Calculated properties

| formula | space group | case | functional | remark | result |
|---|---|---|---|---|---|
| tetragonal GeSi3 | P-4m2 | iodine incorporated on the germanium sublattice (I_Ge), atomically ordered alloy, each species in equilibrium with its pure elemental phase | rev-vdW-DF2 with HSE06 band edges | not checked against measurements | formation energy for EF in the middle of the band gap 3.28 eV; equilibrium charge state for a mid-gap Fermi level 1 e |
| amorphous HfO2 on an amorphous InGaZnO4 substrate | - | mean line of the regular O atoms inside the amorphous HfO2 in a stack | PBEsol ΔSCF on HSE06 geometries | one small model of the interface; the band offset between the layers probably has the wrong sign | O 1s chemical shift from the average binding energy in the bulk-like region of the amorphous InGaZnO4 -0.61 eV |
| reduced-density amorphous InGaZnO4 (ρ = 4.75 g cm⁻³) | - | O atom (bonded to 3 In at 2.00 to 2.09 Å), quenched, defect-free, sample ID 5 | r2SCAN meta-GGA | such values missed their lab check; a learned potential made the glass | nuclear quadrupole coupling constant C_Q of ¹⁷O 5.06 MHz; asymmetry parameter η of the electric field gradient tensor 0.39 |
| chlorinated monoclinic HfO2(-111), with 2.3 terminal Cl and 6.9 bridging Cl per nm² | - | recoil ejection of Cl from the surface, PKA: outermost Cl with 1 Cl–Hf bond to the surface, direction: outward normal, cell: 1.31 nm², temperature: 0 K | HSE06 on r2SCAN geometries | not checked against measurements | E_removal (neutral Cl to infinite separation, unrelaxed) 5.23 eV |
| polar orthorhombic (Pca21) HfO2 with Y on 6.25% of the cation sites and compensating vacancies on 1.56% of the O sites, with the dopants filling adjacent cation planes in turn, normal to the polar phase's b axis | - | stress-free, Hf30Y2O63 cell, uniform polarization reversal with oxygen crossing the cation planes, through Pbcm | DFT-LDA | not checked against measurements | activation barrier for ferroelectric switching 163.9 meV per formula unit; total energy change on polarization reversal with the dopant configuration frozen -0.2 meV per formula unit; spontaneous polarisation along c, taken as half the switched charge 66.5 μC/cm² |
| diamond cubic Si | - | complex formed by a substitutional antimony atom and the hydrogen interstitial (Sb_Si–H_i), lowest-energy structure taken separately for each charge | HSE06 hybrid DFT | the pair may not be bound | thermodynamic transition level ε(+2/0) relative to the valence band maximum at a hydrostatic volumetric strain of -1.5% 0.008 eV; thermodynamic transition level ε(+2/0) relative to the valence band maximum at a hydrostatic volumetric strain of +1.5% 0.079 eV; ε(+2/0) − E_VBM for the lowest-energy orientation under [110] uniaxial stress at +1% strain 0.024 eV |
| orthorhombic IrSi | Pnma | site-exchange disorder, LRO parameter 0.90, ordered = 1, random = 0, no phonons, orientation-averaged | LDA + Kubo-Greenwood on PBEsol geometries | not checked against measurements; part may come from the host's own distortion; a cell changed shape, which a film might not allow | ρ0 231 uOhm cm |
| MoO(CH3)F3 adsorbed on the Mo (110) facet | - | - | optB88-vdW//rev-vdW-DF2 | the same calculation in rev-vdW-DF2 missed its lab check; some starts fell apart, so it may be short-lived | formation energy w.r.t. Mo(s) + CH4(g) + HF(g) + H2O(g) + H2(g) -4.08 eV |
| amorphous HfO2 on an amorphous In3GaZn2O8 substrate | - | O atom (bonded to 3 Hf at 2.00 to 2.21 Å; 0.3 Å from the defect's centre; 4.3 Å into the amorphous HfO2 from the interface) at an O vacancy (charge +2; 4.4 Å into the amorphous HfO2 from the interface) in a stack | PBEsol ΔSCF on HSE06 geometries | atoms' shifts narrowly missed their lab check; one small model of the interface; includes a wider rearrangement of the stack; atoms move off their sites; the defect has rebonded away from its first site | O 1s core-level shift relative to the same atom in the defect-free structure 0.40 eV; O 1s binding-energy shift excluding final-state screening, vs. the same atom with no defect 0.46 eV; core-hole screening contribution to the O 1s shift with respect to the same atom in the absence of the defect -0.06 eV |
| bcc Mo(110)/melt-quenched MoO3/bcc Mo(110) junction with a MoO3 thickness of about 4 Å | - | mean of 3 small samples, listed from the bottom up, close-packed rows parallel | r2SCAN + Landauer transport | this method missed its lab check on sharp joins of pure metals; a learned potential made the glass; the film has reacted with the leads | specific resistance 3.59 fΩ m² |
| tetragonal YAgSb2 | P4/nmm | cell and coordinates from the r²SCAN meta-GGA | LAK | - | mean Fermi velocity vF 10.2 ×10⁵ m/s |
| the gas-phase reaction As(NiPr2)3 → As(NiPr2)2 + NiPr2 | - | - | r2SCAN-D4//PBE0-D3(BJ) | not checked against measurements | bond strength as the dissociation enthalpy at T = 298 K 166.6 kJ/mol |
| an isolated pair of neutral He and Tc atoms | - | lowest electronic state found, relative to the separate atoms | scalar-relativistic PBE0 | not checked against measurements | interatomic potential at 0.7 Å 69.55 eV; interatomic potential at 0.8 Å 42.65 eV; interatomic potential at 0.9 Å 26.58 eV; interatomic potential at 1 Å 16.61 eV; interatomic potential at 1.1 Å 10.37 eV; interatomic potential at 1.2 Å 6.502 eV |
| cubic ZrN | Fm-3m | random distribution of O on the N sublattice, defect-to-lattice-site ratio 5.8:100, corresponding to 12% of the nitrogen positions | DFT (PBEsol) | - | typical O–O nearest-neighbor distance 3.18 Å; typical dNN(O→N) 3.18 Å; typical dNN(O→Zr) 2.29 Å; typical N–N nearest-neighbor distance 3.20 Å; typical dNN(N→Zr) 2.23 Å; typical Zr–Zr nearest-neighbor distance 3.16 Å |
| HCO* → CH* + O* on the Al-terminated θ-CuAl2(001) surface | - | - | rev-vdW-DF2 | this method missed its lab check | energy barrier for the surface reaction from the adsorbed initial state 0.63 eV |
| an isolated pair of neutral Kr and Pb atoms | - | lowest electronic state found, relative to the separate atoms | scalar-relativistic PBE0 | not checked against measurements | interatomic potential at 0.35 Å 10072.2 eV; interatomic potential at 0.4 Å 6962.4 eV; interatomic potential at 0.45 Å 4904.7 eV; interatomic potential at 0.5 Å 3498.1 eV; interatomic potential at 0.6 Å 1904.2 eV; interatomic potential at 0.7 Å 1120.1 eV |